DFT results

With r²SCAN with the coupling to phonons, we obtain for hexagonal GaNb2N [P63/mmc, #194] (spin-orbit: if heavy) a Sommerfeld constant from r2SCAN with any spin-orbit coupling correction included of 3.75 mJ/(mol K²).
With HSE06, we obtain for tetragonal BiDyPrO4Cl [P4mm, #99] (remark: 4f levels left out) a calculated E_g (direct) of 3.30 eV.